* MoTiW₂Se₈ in Pmm2: TM density of states within about 0.4 eV of the Fermi level 0.336 states/eV per atom